r²SCAN predicts that ZnSiO3 (space group Pbcn) has a formation enthalpy of -2.46 eV per atom. Measurements on ZnSiO3 (phase not stated) find a formation enthalpy of -1260 kJ/mol (298 K).

r²SCAN gives Ti4Nb4C5N3 (space group R-3m) a formation enthalpy of -1.16 eV per atom.